Computed values

| crystal | symmetry | system | functional | remark | result |
|---|---|---|---|---|---|
| ZnGaBi | F-43m | neutral Zn monovacancy, supercell of 24 atoms | HSE | - | computed ε(lowest unoccupied) − ε(highest occupied) 0.000 eV |
| InS | Pnnm | Ti dopant on an In site, 25% Ti substitution | r²SCAN+SOC | - | net spin magnetisation per cell 0.997 μB; maximum site-projected spin moment 0.822 μB; maximum magnitude of the site-projected orbital moment 0.015 μB |
| Pt$_5$NiCu$_6$ | Immm | - | rMS-RPBEl | doubtful: a missing or small moment may come from starting with too little spin, or none | average DOS within approximately ±0.4 eV of the Fermi level 1.130 states/eV per atom |
| rhombohedral BiFeO3 | R3c | Nb substituting for Bi, 1 in 8 | GGA-PBEsol | doubtful: the moment doesn't fit the electron count, so bands are partly filled on this k-mesh | net spin magnetisation per cell 0.727 μB; maximum site-projected spin moment 3.499 μB |
| CrMnIrSi | F-43m | Sn dopant on a Si site, 1/8 substitution | r²SCAN | - | substitution energy E$_{sub}$ 0.7 eV |
| TaCu | - | (101)-cut slab, around 10 Å thick, {221} surface in the parent cubic setting, substitutional Ag on the outermost Cu sites | GGA-PBEsol | - | work function φ 4.6 eV |
| Ti$_2$Co$_7$ | - | (001)-cut slab, t ≈ 12 Å, outermost Co atoms replaced with Ir | r²SCAN | doubtful | average DOS within approximately ±0.2 eV of the Fermi level 0.905 states/eV per atom; spin polarisation of the electronic states near the Fermi level -30.14 %; maximum site-projected spin moment 1.817 μB |
| Ba$_2$MnO$_3$ | C2/c | La dopant on a Ba site (site 2 of 2), 1/8 substitution | HISS | not the ground state | computed ε(lowest unoccupied) − ε(highest occupied) 1.168 eV; net spin magnetisation per cell 19 μB; maximum site-projected spin moment 4.167 μB |
| (1 0 0)-oriented Mg$_4$PtCu surface | I422 | film thickness 12.8 Å | optB86b-vdW | - | work function φ 3.5 eV |
| Ba3Au4Al4 | I-42m | neutral Al vacancy, 33-atom cell | GGA-PBEsol | - | average DOS within approximately ±0.4 eV of the Fermi level 0.606 states/eV per atom |
| L21 Co$_2$FeAl | - | Li dopant on a Co site, 1/16 substitution | PBEsol+DMFT | - | largest long-lived d-shell local moment in the paramagnetic state 2.511 μB; maximum instantaneous local moment of a d shell 2.736 μB |
| Sr$_2$Mg$_4$InGa$_3$ | P-4m2 | neutral antisite In on the Ga sublattice (4-fold site), pure-element reservoirs, 30-atom supercell | r²SCAN-L | doubtful: it includes the strain energy of another functional's geometry | formation enthalpy -0.1 eV |
| La$_2$Ru$_3$CoGa$_4$ | C222 | Cu dopant on a Ru site (site 2 of 3), 1/9 substitution | HSE | - | substitution energy E$_{sub}$ 0.0 eV |
| Ti4SnSiN2 | P-6m2 | - | r²SCAN | - | lattice constant a 3.048 Å; lattice parameter c 13.20 Å |
| Sn$_3$Ge$_3$Si$_8$ | R3m | neutral Ge monovacancy (site 2 of 3), pure-element reservoirs, 42-atom supercell | PET-OMat-S (machine-learned potential) | doubtful: a label or description may not fit the structure that was computed | formation enthalpy 1.3 eV |
| In2SbBi | I-42d | - | DFT-LDA | - | cell volume per atom 36 Å³ per atom |
| Ca$_2$RuIr$_3$Si$_4$ | P-4m2 | Y dopant on a Ca site, 1/8 substitution | r²SCAN | - | substitution energy E$_{sub}$ -0.9 eV |
| AuInSn | F-43m | - | LAK | doubtful | average DOS within approximately ±0.4 eV of the Fermi level 0.354 states/eV per atom |
| YLu$_2$ScO$_6$ | R3 | neutral Lu monovacancy (site 1 of 2), supercell of 30 atoms | mTASK | - | net spin magnetisation per cell 3 μB; maximum site-projected spin moment 0.821 μB |
| MgLa$_2$CBi | P4/mmm | Sn dopant on a Mg site, 1/6 substitution | r²SCAN | - | average DOS within approximately ±0.4 eV of the Fermi level 0.400 states/eV per atom |
| CdMg$_3$Zn$_2$Te$_6$ | Cm | - | r²SCAN | - | avg. distance from Zn to its 4 NNs 2.676 Å; avg. distance from Mg to its 4 NNs 2.788 Å |
| Hf$_2$Ti$_3$Nb$_3$C$_4$ | P3m1 | P dopant on a C site (site 3 of 4), 1/16 substitution | MS-PBEl | - | average DOS within approximately ±0.4 eV of the Fermi level 0.655 states/eV per atom |
| TiSn$_3$S$_4$Se$_4$ | Pm | neutral S monovacancy (site 1 of 4), supercell of 24 atoms | rVV10 | - | average DOS within approximately ±0.4 eV of the Fermi level 0.339 states/eV per atom |
| HfZrTiPdNi$_3$As$_4$ | P1 | Si dopant on an As site (5-fold site), 1/12 substitution | optB88-vdW | doubtful: it includes the strain energy of another functional's geometry | substitution energy E$_{sub}$ 0.4 eV |